Computed values

SG4 gives Nb4NiRu [P2/m, #10] (remark: doubtful: the cell and its end members may not have kept one structure) a mixing energy relative to Nb2Ru and Nb2Ni in the I4/mmm structure of 105.6 meV per atom.